First-principles data

PBEsol predicts that the MoTiSi4 (110) surface [#22] (8.1 Å thick layer) has a surface formation energy of 2.6 J/m2. PET-OMat-S (machine-learned potential) predicts that the PtTiSi (001) surface [#62] (14.8 Å thick layer) has a surface formation energy of 2.1 J/m2. r2SCAN gives the fcc Ti (001) surface (6.1 Å thick layer) a surface formation energy of 1.8 J/m2. In experiments on Ti (phase not stated), the mean surface energy is 1.7 J/m² (high temperature, printed temperature unit doubtful). MEAM (force field) gives the NiFe2 (0001) surface [#164] (9.7 Å thick layer) a surface formation energy of 2.3 J/m2. MEAM (force field) predicts that the (10-10) surface of L11 NiCu [R-3m] (5.1 Å film) has a surface formation energy of 1.6 J/m2. PBE gives the (100) surface of SrCa5 [C2/m] (13.0 Å film) a surface formation energy of 0.4 J/m2. MACE-MPA-0 (machine-learned potential) predicts that the (010) surface of Ag2PdO2 [Immm] (6.8 Å film) has a surface formation energy of 0.7 J/m2. PET-OMAD-S (machine-learned potential) gives the ordered W0.5Mo0.5N (11-20) surface [#187] (5.7 Å thick layer) a surface formation energy of 2.0 J/m2.